Computed values

| Crystal | Symmetry | System | Functional | Remark | Result |
|---|---|---|---|---|---|
| Ru4Ir | R-3m, rhombohedral | - | r²SCAN | - | density of states within about 0.4 eV of the Fermi energy 0.965 states/eV per atom |
| β-Co2As2O7 | C2/m | (110) surface, 14.9 Å film | r2SCAN+rVV10 | - | surface formation energy 0.6 J m⁻² |
| CoNi2Cu | R-3m, rhombohedral | (11-20) slab, 3.7 Å thick | GGA-PBEsol | - | work function Φ 4.5 eV |
| Y9ZnGa2 | Cmmm | - | GGA-PBEsol | - | K0 49 GPa |
| SrAu6Si | R-3m | (10-10) surface, 7.7 Å film | r²SCAN | - | work function Φ 4.2 eV |
| CaIrPtSi2 | P4/nmm | - | HSE | doubtful: it includes the strain energy of another functional's geometry | E_form -1.1 eV per atom |
| PtCu3 | Pm-3m | Rh substituting for Pt, 1 in 8 | GGA-PBEsol | - | density of states within about 0.4 eV of the Fermi energy 0.572 states/eV per atom |
| AsNbO4 | P-1, triclinic | substitutional Si on the As site, 1 out of 6 | r2SCAN+rVV10 | - | length of lattice vector a 5.124 Å; cell length b 5.123 Å; c 6.633 Å; avg. dopant–NN distance (3 neighbors) 1.643 Å; ΔV/V (per-atom volumes) -1.718 % |
| SrLaAuGe | F-43m | neutral La vacancy, 32-atom cell, from the pure elements | r²SCAN | - | formation enthalpy 3.0 eV |
| LiZrRhPb | F-43m, cubic | - | r2SCAN+SOC | - | volume per atom 17 A^3/atom |
| Pd5Au | C2/m, monoclinic | (010) slab, 16.6 Å thick | r2SCAN+SOC | doubtful | density of states within about 0.2 eV of the Fermi energy 1.810 states/eV per atom |
| K2FeGeTe4 | I-42m, tetragonal | substitutional Cr on the Fe site, 1 out of 4 | GGA-PBEsol | - | net spin magnetic moment per cell 14 μB; highest spin magnetic moment among all atomic sites 3.247 μB |